r²SCAN predicts that Li2BeH4 (I-4) has an electronic permittivity by r2SCAN of 2.87.
r²SCAN+D4 predicts that chalcopyrite CdGeAs₂ (I4̄2d) has a holes' least distance to the next band, among the states near their edge of 0.14 eV, a hole mass in the lightest direction of 0.09 mₑ, a hole mass in the heaviest direction of 0.35 mₑ, a holes' distance to the next band at their edge of 0.24 eV, a mean mass of the heavier carrier of 0.18 mₑ and a contrast between the electrons' and the holes' directions of 2.2. In the lab, it shows a hole mass of 0.3 m_e (chalcopyrite, 300 K).
r²SCAN predicts that Rh₂Te (Fm3̄m) has a net magnetic moment of 0.00 μB/atom.
r²SCAN+rVV10 predicts that Na2GeAs2 (Ibam) has a net magnetic moment of 0.00 μB/atom.
r²SCAN predicts that AcSn4 (Cmmm) has a width of the hyperbolic range of photon energy of 0.00 eV, a chroma C* of 2, a lightness L* of 89, a redness a* of 0.00, a yellowness b* of 1 and a least plasma energy over polarisations of 4.01 eV.
LDA gives Cs₂LiAlCl₆ (Fm3̄m) a reflectance at 58.4 nm by TDDFT of 13.5 %, a reflectance at 30.4 nm by TDDFT of 0.39 %, a depth of absorption at 58.4 nm by TDDFT of 10.0 nm, a depth of absorption at 30.4 nm by TDDFT of 182.0 nm and a depth of absorption at 30.4 nm over that at 58.4 nm of 18.1.
r²SCAN+rVV10 predicts that RbK₂Tl₂Cl₅ (Immm) has a net magnetic moment of 0.00 μB/atom.
HSE06 gives CaHF (P4/nmm) a computed least direct gap of 3.81 eV.